Computed values

| Formula | System | Method | Surface energy γ [J/m2] |
|---|---|---|---|
| PtCoO₂ delafossite | (11-20) facet, d_slab = 5.7 Å | DFT-PBE | 1.53 |